Simulation summary

[r2SCAN+U] MgFe(SeO₄)₂ in I4̄m2: averaged Mg self-IFC = 73 N/m, averaged Fe self-IFC = 110 N/m, averaged Se self-IFC = 947 N/m, averaged O self-IFC = 270 N/m
[r2SCAN] CuV₃O₈ in Cm: heat of formation = -2.20 eV atom⁻¹
[r2SCAN+rVV10] Ag4HfSe4 in I-42m (remark: has imaginary modes; without LO-TO splitting): highest phonon wavenumber at q = 0 (without LO–TO splitting) = 242 cm-1
[HSE06+SOC] cubic Y₂O₃ in Ia3̄, n-type conduction: S (600 K, doping 1e+18 cm⁻³) = -502 μV/K, S (600 K, doping 1e+19 cm⁻³) = -306 μV/K, S (600 K, doping 1e+20 cm⁻³) = -131 μV/K, S (600 K, doping 1e+21 cm⁻³) = -28 μV/K
[r2SCAN] LaRu2As2 in I4/mmm: averaged La self-IFC = 68 N/m, averaged Ru self-IFC = 213 N/m, averaged As self-IFC = 186 N/m
[r2SCAN and r2SCAN+rVV10] Ba₂YGaS₅ in P1̄: high-frequency relative permittivity = 4.97, ionic dielectric constant = 6.90, refractive index (RI) = 2.23, birefringence = 0.061, normal-incidence reflectance below the band gap = 0.145, electronic dipole polarizability = 31.9 Å³ per formula unit
[r2SCAN+SOC] Ba₂YInTe₅ in Cmc2₁ (remark: The undoped crystal's own electrons and holes change the coefficient by 10 μV/K or more up to 10¹⁸ per cm³ at 900 K, and the second set's often at heavier doping and lower temperature too. Those values hang on the gap, and on giving electrons and holes the same relaxation time. r2SCAN usually makes a gap too narrow. HSE06 gives these bands a gap of 1.14 eV): intrinsic Seebeck coefficient at 600 K with DOS scattering = -599 μV/K, intrinsic Seebeck coefficient at 900 K with DOS scattering = -436 μV/K
[HSE06+SOC] orthorhombic BiF₃, n-type conduction: S (600 K, doping 1e+18 cm⁻³) = -767 μV/K, S (600 K, doping 1e+19 cm⁻³) = -569 μV/K, S (600 K, doping 1e+20 cm⁻³) = -371 μV/K, S (600 K, doping 1e+21 cm⁻³) = -179 μV/K
[r2SCAN] Zr₅Sn₃P in P6₃/mcm: average phonon frequency of the Zr atoms = 160 cm-1, average phonon frequency of the Sn atoms = 135 cm-1, average phonon frequency of the P atoms = 298 cm-1
[HSE06+SOC] Pb3TiO5 in P21, electrons: maximum PF/τ at 300 K = 12 ×10¹⁰ W/(m K² s), maximum PF/τ at 600 K = 24 ×10¹⁰ W/(m K² s), maximum PF/τ at 900 K = 30 ×10¹⁰ W/(m K² s)
[r2SCAN] MoO₃ in Pna2₁, 600 K: median mean free path of heat carriers = 2.0 nm, median group speed of heat-conducting phonon modes = 2.9 km/s, thermal-conductivity-weighted median phonon lifetime = 0.69 ps
[PBEsol+SOC] Sc₂Ga₂Te in R3̄m: unscreened plasma energy ħω_pl = 2.7 eV, r.m.s. band velocity at the Fermi level = 0.54 ×10⁶ m/s, logarithmic average phonon frequency ω_log = 18 meV, root-mean-square phonon energy ħω_2 weighted by electron–phonon coupling = 21 meV, λ⟨(ħω)²⟩ = 63 meV², phonon energy at which the cumulative electron-phonon coupling λ(ω) reaches half its total = 22 meV